Simulation summary

crystal	space group	theory	volume [Å³ per atom]
CuRh2Al4	Cmmm	rev-vdW-DF2	15